At the r2SCAN meta-GGA level, rhombohedral MoCrSi3C5 in R3m shows a density of 4.380 g/cm³, a mean distance to the nearest neighbour of 1.908 Å, a lattice constant a of 3.109 Å, a lattice constant c of 39.72 Å and a mean distance from the Cr site to its 4 nearest neighbours of 1.949 Å.
According to DFT (PBEsol), tetragonal intermetallic LaEr2In in P4/mmm (remark: doubtful: the run may have ended in a false, metastable or unconverged electronic or spin state) has a density of 8.181 g/cm³, a mean distance to the nearest neighbour of 3.325 Å, a lattice constant a of 3.582 Å, a lattice constant c of 9.305 Å and a mean distance from the Er site to its 13 nearest neighbours of 3.534 Å.
At the r2SCAN meta-GGA level, monoclinic CaBi2S4 (calcium bismuth sulfide) in C2/m shows a density of 4.865 g/cm³, a mean distance to the nearest neighbour of 2.700 Å, a lattice constant a of 13.66 Å, a lattice constant b of 4.033 Å, a lattice constant c of 7.454 Å and a β of the conventional cell of 103.0 °.
According to rVV10, Pb2SO in Pmc21 has a density of 7.653 g/cm³, a mean distance to the nearest neighbour of 2.506 Å, a lattice constant a of 5.475 Å, a lattice constant b of 5.928 Å, a lattice constant c of 6.183 Å and a mean distance from O to its 4 nearest neighbours of 2.557 Å.
At the r2SCAN meta-GGA level, Ba4AgAu3Sb4 in C2 shows a density of 7.620 g/cm³, a mean distance to the nearest neighbour of 3.045 Å, a lattice constant a of 6.751 Å, a lattice constant b of 16.59 Å, a lattice constant c of 6.751 Å and a β of the conventional cell of 90.20 °.
At the r2SCAN meta-GGA level, tetragonal Na3LiTe2 (sodium lithium telluride) in P-4m2 shows a density of 3.065 g/cm³, a mean distance to the nearest neighbour of 3.061 Å, a lattice constant a of 5.022 Å, a lattice constant c of 7.113 Å and a mean distance from the Te site to its 8 nearest neighbours of 3.078 Å.
At the r2SCAN meta-GGA level, RbKZrF6 in P312 shows a density of 2.913 g/cm³, a mean distance to the nearest neighbour of 2.179 Å, a lattice constant a of 6.393 Å, a lattice constant c of 5.310 Å and a mean distance from the K site to its 6 nearest neighbours of 2.622 Å.
At the DFT (PBEsol) level, Sr2Al4Te5Se3 in P1 shows a density of 4.618 g/cm³, a mean distance to the nearest neighbour of 2.614 Å, a lattice constant a of 6.463 Å, a lattice constant b of 7.997 Å, a lattice constant c of 8.056 Å and a mean distance from Te to its 2 nearest neighbours of 2.627 Å.